Calculated properties

Calculations on ZrO₂ in the tetragonal P42/nmc phase with 6.25% lutetium and 6.25% niobium substitution on the cation sublattice (σ = 0, single SQS configuration, Zr₂₈Lu₂Nb₂O₆₄) with r²SCAN+rVV10 yield an effective coordination number (ECN) of Lu of 7.6, an average length of bonds to Lu of 2.275 Å, an effective coordination number (ECN) of Zr of 6.7, an average length of bonds to Zr of 2.153 Å, an effective coordination number (ECN) of Nb of 4.4 and an average length of bonds to Nb of 1.929 Å.